DFT results

KBa$_{3}$ (#225); LDA; density of states within about 0.4 eV of the Fermi level: 1.550 states/eV per atom; energy of mixing from K and Ba in the Im-3m structure: 123.6 meV/atom
HfTiW$_{4}$ (#216), niobium-on-tungsten substitution, 25% Nb doping; RPBE; density of states within about 0.4 eV of the Fermi level: 0.653 states/eV per atom